Computed values

## am-In2O3, O atom (neighbours In at 2.13 Å (which has 6 O), In at 2.15 Å (5 O), In at 2.18 Å (6 O), In at 2.43 Å (5 O); 3.04 Å from the defect) at an O vacancy (charge +2; the missing O was bonded to 3 In; nearest metals In at 2.1 Å, In at 2.5 Å, In at 3.3 Å, In at 3.4 Å and In at 3.5 Å), convolved with a 1 eV broadening function, energies calibrated on the observed peak of ZnO
r2SCAN with a full core hole results
remark: not checked against measurements; a learned potential made the glass; includes a lasting rearrangement of the glass
peak cross-section of the O K-edge absorption (1st of 3 peaks): 0.97 Mb
peak cross-section of the O K-edge absorption (2nd of 3 peaks): 0.88 Mb
peak cross-section of the O K-edge absorption (3rd of 3 peaks): 0.35 Mb